DFT results

When Sc₂W₃N₆ (P6₃/mcm) is calculated with DFT (r2SCAN), the density ρ is 10.15 g cm⁻³ and the E_coh is 6.83 eV/atom.

We ran DFT (r2SCAN) on Ag3B2 (P4/mbm) and found that its density ρ is 8.70 g cm⁻³, its formation energy with respect to competing phases is 623 meV/atom, its E_coh is 3.58 eV/atom and its density of states at the Fermi level is 0.29 per eV per atom.